According to MS2, IrPt (space group R-3m) has a D(E) averaged from about 0.4 eV below to about 0.4 eV above E_F of 1.294 states/eV per atom.

At the rSCAN level, Pd4SiGe3 (space group I4mm) shows a D(E) averaged from about 0.4 eV below to about 0.4 eV above E_F of 0.249 states/eV per atom.

According to DFT (PBEsol), TaNSe (space group P21/c) has a D(E) averaged from about 0.4 eV below to about 0.4 eV above E_F of 0.148 states/eV per atom.

At the DFT (PBEsol) level, NiAl (space group Cmmm) (under -2% of biaxial strain in the (110) plane) shows a D(E) averaged from about 0.4 eV below to about 0.4 eV above E_F of 0.421 states/eV per atom.

According to DFT (PBE), neutral antisite Si on the C sublattice (next to 4 V) in VSiC2 (space group P3m1) (32-atom cell) (remark: doubtful: the average over energy may be far from the value at the Fermi level itself, and can even change the other way) has a D(E) averaged from about 0.4 eV below to about 0.4 eV above E_F of 0.443 states/eV per atom.

At the WC level, a neutral Nb-on-Ru antisite in NbRu2Al (space group Fm-3m) (32-atom cell) shows a D(E) averaged from about 0.4 eV below to about 0.4 eV above E_F of 0.359 states/eV per atom.

According to AM05, a Ti substitutional on Zr (site 1 of 3) in ordered Hf0.25Zr0.75N (space group P-3m1) (16.7% Ti) has a D(E) averaged from about 0.4 eV below to about 0.4 eV above E_F of 0.274 states/eV per atom.

According to PBE+D3, Be substituting for B in InAl2BSb4 (space group R3m) (1 in 4) has a D(E) averaged from about 0.4 eV below to about 0.4 eV above E_F of 0.099 states/eV per atom.